Simulation summary

We ran r2SCAN+U on CdFeNpO6 [P42nm, #102] and found that its average net Bader charge per Cd atom is 1.41 e, its average net Bader charge per Fe atom is 1.97 e, its average net Bader charge per Np atom is 2.96 e and its average net Bader charge per O atom is -1.06 e.